Computed values

crystal  symmetry  case  theory  remark  result
Ba2La2NiTe2O12  R-3, No. 148  neutral missing O atom (next to 1 Te), periodic cell with 38 atoms  PBEsol+DMFT  -  max. long-lived d moment (PM state) 1.864 μ_B; maximum short-time (τ = 0) d-shell moment 1.904 μ_B
majindeite (Mg2Mo3O8)  -  Sc on the Mo site, site fraction 1/6  PBEsol+DMFT  doubtful: a label or description may not fit the structure that was computed  max. long-lived d moment (PM state) 0.299 μ_B; maximum short-time (τ = 0) d-shell moment 1.589 μ_B
Fe7Ir  P4/mmm, No. 123  In on the Ir site, site fraction 1/4  PBEsol+DMFT  -  max. long-lived d moment (PM state) 2.196 μ_B; maximum short-time (τ = 0) d-shell moment 2.565 μ_B
Mn2TiS4  C2/m  (110) surface, 9.4 Å film  PBEsol+DMFT  -  max. long-lived d moment (PM state) 3.816 μ_B; maximum short-time (τ = 0) d-shell moment 3.951 μ_B
D019 Co3Pt  P63/mmc, No. 194  neutral missing Co atom, periodic cell with 24 atoms  PBEsol+DMFT  -  max. long-lived d moment (PM state) 1.171 μ_B; maximum short-time (τ = 0) d-shell moment 1.761 μ_B
Cu2Cr3SbS8  R-3m, No. 166  Ag on the Cu site, site fraction 1/4  PBEsol+DMFT  -  max. long-lived d moment (PM state) 2.971 μ_B; maximum short-time (τ = 0) d-shell moment 3.226 μ_B
Sc2TiInO  P4/mmm, No. 123  Sn on the Ti site, site fraction 1/6  PBEsol+DMFT  -  max. long-lived d moment (PM state) 1.366 μ_B; maximum short-time (τ = 0) d-shell moment 1.980 μ_B
TiFe2In  P4/mmm, No. 123  (110) slab, 8.5 Å slab  PBEsol+DMFT  -  max. long-lived d moment (PM state) 1.263 μ_B; maximum short-time (τ = 0) d-shell moment 2.095 μ_B; QP mass enhancement 2.340